Computed values

Zr4TiTc4 in No. 139 / r2SCAN / average volume per atom: 17.7 A^3/atom
Na2Ba2Po2O in No. 139 / r2SCAN / calculated direct band gap: 2.10 eV